- WSTe/PtTeS vdW heterojunction: HSE06 with r2SCAN's spin-orbit shift (remark: unreliable, as it has next to no gap) computed band gap Eg of the bottom layer 1.23 eV, computed band gap Eg of the top layer 1.65 eV